Within rev-vdW-DF2//r2SCAN+rVV10, the reaction C6H6N* + H2 → aniline + H* at a full inhibitor layer of aniline (bound by aniline → C6H6N* + ½ H2; 5.4 per nm²) on bare Cu(111) (1.48 nm² cell) (remark: r2SCAN+rVV10 missed its lab check on layers' densities and losses) is found to have a reaction energy (from the separated reactants to the adsorbed products) of -0.44 eV, a reaction energy (from the separated reactants to the separated products) of 0.24 eV, a reaction energy (from the separated reactants to the separated products, with the surface annealed) of -0.05 eV and a desorption energy of the gaseous product of 0.69 eV. Within transition-state theory on r2SCAN+rVV10, one H2O molecule in vitreous SiO2 (at the migration bottleneck of one glass model, centred 1.96 Å from the nearest atom before gas insertion, tightest contact 2.01 Å from guest O to host Si) (remark: this method missed its lab check on average over such films; a learned potential made the glass; may hold only below about 10^5 Pa; what the saddle joins is unconfirmed; the barrier is only a lower bound for its path; uncertain by an order of magnitude or more; a real film may be far more permeable) is found to have a log10 of the permeability in mol/(m s Pa) (that cell's, dilute gas, 25 °C) of -19.8. gas-phase silyl group transfer between In(CH3)3 and SiH2Cl2 producing In(SiHCl2)(CH3)2 and CH4 was studied in r2SCAN-D4//ωB97X-D3(BJ) (remark: not checked against measurements), where its activation enthalpy at 298 K (from separated reactants, singlet path) equals 116.5 kJ/mol. Within harmonic transition-state theory on rev-vdW-DF2, the reaction Ta(CH3)(NH)Cl2* → Ta(CH3)NCl2* + H* on N-terminated ε-TaN(10-11) (remark: this method missed its lab check on barriers; the barrier may be far too high, as the path may not begin at the reactant's lowest pose) is found to have a log10 of the forward rate constant in s⁻¹ (200 °C) of 5.4, a log10 of the forward rate constant in s⁻¹ (300 °C) of 6.9, a log10 of the forward rate constant in s⁻¹ (400 °C) of 8.0 and a log10 of the backward rate constant in s⁻¹ (300 °C, per site at unit coverages) of -1.1. Within HSE06 on r2SCAN geometries, an O atom (bonded to 2 In and 2 Zn; 3.98 Å from the defect) at interstitial H (charge -1; as a hydroxyl; nearest metals Zn at 2.4 Å, Zn at 2.5 Å, Ga at 2.5 Å, Ga at 2.5 Å and In at 2.8 Å) in amorphous InGaZnO4 (remark: such values missed their lab check; a learned potential made the glass; metals trap two of the electrons, and in HSE06 such forms are almost never as stable as charge +1) is found to have a quadrupole coupling C_Q of ¹⁷O of 3.64 MHz. Within ωB97X-D3(BJ), the reactant complex of the gas-phase reaction HfCpCl3 + Si(OH)(OSiH3)3 → Hf(OSi(OSiH3)3)CpCl2 + HCl (singlet; second reactant: a molecular model of a lone silanol; surface modeled: silica) is found to have an entropy at 298 K and 1 bar relative to the separated reactants of -232.9 J/(mol K) and a total Hirshfeld charge on the first reactant's atoms of -0.06 e. The band of the rock of SiH2 bonded to Cl and Si (mixed with the motion of the slab's own bonds; Si-Cl stretch of Cl bonded to Si; one mode per cell) at the reacting site after the step SiH2Cl2(g) → SiH2Cl* + Cl* (at two bonded surface atoms (bare Si and bare Si)) on otherwise H-covered Si(110) (1.3 nm² cell) was studied in PBEsol (remark: not checked against measurements; the product may have lower forms), where its infrared intensity (per cell, field normal to the surface) equals 0.4 km/mol. Within r2SCAN + Boltzmann transport (3- and 4-phonon scattering), Ge (remark: only informally compared with measurements) is found to have a lattice thermal conductivity at 300 K (isotopically pure) of 68.2 W/(m K). Within HSE06, the polar Pca2₁ phase of Hf0.5Zr0.5O2 with 12.5 cat.% V and N on 6.25% of anion sites (cell and ions relaxed to zero stress, single Hf14Zr14V4O60N4 SQS cell) (remark: the polar phase is strongly distorted) is found to have a mean static permittivity (at fixed strain) of 27.7, a static permittivity along the long axis a (at fixed strain) of 20.5, a static permittivity along b (at fixed strain) of 30.2 and a static permittivity along the polar axis c (at fixed strain) of 32.5. SiH2Cl2 adsorbate on a clean RuAl(110) substrate (intact molecule, surface coverage 1.00 nm^-2) was studied in rev-vdW-DF2 (remark: at best metastable, as a reacted form is lower in r2SCAN+rVV10), where its shortest bond from adsorbate Cl to surface Ru equals 2.61 Å. h-BN-like Al0.75Sc0.25N with 12.5% Y substitution on the cation sublattice, layers constrained to be planar (cell and ions relaxed to zero stress, single Al30Sc12Y6N48 SQS cell) was studied in HSE06 on r2SCAN+rVV10 geometries (remark: not checked against measurements), where its highest filled level relative to the wurtzite phase's (aligned at the anions) equals 1.17 eV and its lowest empty level relative to the wurtzite phase's (aligned at the anions) equals -0.54 eV. Within scalar-relativistic PBE0, an isolated system of one neutral cesium atom and one neutral lead atom (pair energy minus the sum of the isolated-atom energies, lowest state found) (remark: not checked against measurements) is found to have an interaction energy (0.4 Å apart) of 9426.7 eV, an interaction energy (0.45 Å apart) of 6637.0 eV, an interaction energy (0.5 Å apart) of 4833.6 eV, an interaction energy (0.6 Å apart) of 2703.9 eV, an interaction energy (0.7 Å apart) of 1580.5 eV and an interaction energy (0.8 Å apart) of 974.1 eV.